## tetragonal BiOBr (space group P4/nmm)
PBE+D3 results
computed band gap: 2.19 eV
experimental value: band gap 2.77 eV